Computed values

compound; space group; system; theory; remark; surface energy γ [J/m²]
Ta2O5; Cmmm; (010) surface, 19.5 Å film; GGA-PBEsol; -; 0.7
LaPd2Sb2; P4/nmm; (100) surface, 9.3 Å film; r2SCAN+rVV10; doubtful: it includes the strain energy of another functional's geometry; 1.0
Ta2Nb4C3; C2/m; (110) surface, 11.9 Å film; LDA; -; 3.4
rock-salt PbS (001) surface; Fm-3m; thickness t = 5.9 Å; GGA-PBE; doubtful: it includes the strain energy of another functional's geometry; 0.2
Au2O3 (010) surface; Fdd2; thickness t = 9.6 Å; GGA-PBE; doubtful: it includes the strain energy of another functional's geometry; 1.1
ordered ZnS0.5Se0.5 (11-20) surface; P3m1; thickness t = 3.9 Å; GGA-PBE; -; 0.2
IrRu (11-20) surface; P-6m2; thickness t = 8.1 Å; GGA-PBE; doubtful: it includes the strain energy of another functional's geometry; 3.2
NaCl-type TlBr (110) surface; -; thickness t = 9.3 Å; PW91; doubtful: it includes the strain energy of another functional's geometry; 0.1
delta′-Ti2N (001) surface; -; thickness t = 11.0 Å; GGA-PBEsol; -; 2.1
Ge4Si3C; P3m1; (11-20) surface, 9.4 Å film; PET-OMat-S (machine-learned potential); -; 0.5
rutile RhO2 (001) surface; -; thickness t = 4.6 Å; GGA-PBE; -; 2.2
rock-salt CaSe; Fm-3m; (001) surface, 8.8 Å film; LDA; doubtful: it includes the strain energy of another functional's geometry; 0.6